DFT results

Task: estimate the r²SCAN result for monoclinic KH₂PO₃Te [Cm].
Answer: computed E_g^dir 3.603 eV